First-principles data

Q: What does HSE06 give for oxygen-vacancy–hydrogen complex near the interface of an amorphous ZrO2 film on amorphous Al2O3 (1.9 Å into the amorphous Al2O3 from interface 1) (remark: one site in one model; includes a wider rearrangement of the stack; not checked against measurements)?
A: The E_b (positive if bound) vs. interstitial H 4.7 Å into amorphous Al2O3, E_F at the conduction band minimum of amorphous ZrO2 is -0.70 eV.